DFT results

Formula; Space group; System; Theory; Remark; Result
Ir; Fm-3m; randomly distributed substitutional Ge on Ir sites, N_defects/N_sites = 5.8/100; LDA on PBEsol geometries; -; density of states at the Fermi level 0.89 states/(eV atom)
amorphous InGaZnO_x (In/Ga/Zn molar ratio 10/1/1); -; O atom (neighbours In at 2.07 Å (which has 5 O), In at 2.12 Å (6 O), In at 2.14 Å (6 O)), sample 7, generated by quenching, no defect introduced, smeared by 1 eV, energy axis anchored to the peak position measured for ZnO; LAK with a full core hole on r2SCAN geometries; "such values missed their lab check; a learned potential made the glass"; photon energy of the 5th of 5 absorption maxima at the oxygen K edge 546.7 eV
layered hexagonal (held flat) AlN with Si on 8.33% of the cation sites and C on 8.33% of the anion sites; -; stress-free, one quasi-random Al44Si4C4N44 cell; DFT-LDA; not checked against measurements; "a-axis lattice constant 3.266 Å; lattice parameter c 4.145 Å"
TaC; Fm-3m; Bi in solid solution, rich limits from the elemental reference phases or the onset of spontaneous vacancy formation, neglecting secondary compound phases; PBEsol on r2SCAN geometries; "the same calculation in r2SCAN missed its lab check; this route is in doubt"; "equilibrium activation energy for diffusion by the Ta vacancy mechanism, relative to its most stable site (Ta-rich limit) 8.30 eV; equilibrium activation energy for diffusion by the Ta vacancy mechanism, relative to its most stable site (C-rich limit) 7.87 eV"
N adatom defect on a suspended 1T-HfSe2 monolayer; -; -; dielectric-dependent range-separated hybrid r2SCAN; "the same atoms are lower as another defect; such values missed their lab check"; "donor level (1+/0) above Ev 0.61 eV; donor level (1+/0) below Ec 1.44 eV; ε(+1/0) − E_vac -5.88 eV"
amorphous Ga-Zn oxide (Ga:Zn = 1:2); -; "O atom (bonded to 1 Ga and 2 Zn; 2.84 Å from the defect) at an O vacancy holding one H (charge +1; as H on metal; the missing O was bonded to 1 Ga and 3 Zn; nearest metals Zn at 1.7 Å, Zn at 2.3 Å, Zn at 2.5 Å, Zn at 2.6 Å and Ga at 3.3 Å)"; LAK on r2SCAN geometries; "such values missed their lab check; a learned potential made the glass; includes a lasting rearrangement of the glass"; oxygen-17 quadrupolar coupling C_Q 5.08 MHz
bare AlN(10-10); -; "reaction Mg(C5H5)2(g) → MgC5H5* + C5H5* (dissociative adsorption; MgC5H5 goes to the Al atom and C5H5 to the N atom) at two top atoms that face each other across a trough (bare Al and bare N), surface supercell of 1.23 nm²"; HSE06-D3(BJ)//r2SCAN+rVV10; not checked against measurements; "adsorption energy before reaction (negative if bound) -3.95 eV; energy of reaction from isolated reactants to product, at the best site identified -0.63 eV"
H interstitial near the SiO2/4H-SiC(11-20) interface; -; 1.5 Å from interface 1 inside 4H-SiC, 1 C + 1 Si bonds in charge state +1, 2 Si bonds in charge state -1; TASK; "one site in one model; a metastable level in HSE06; the same calculation in HSE06 missed its lab check"; "(+1/0) charge transition level above the VBM of 4H-SiC 2.03 eV; (0/-1) charge transition level above the VBM of 4H-SiC 1.32 eV"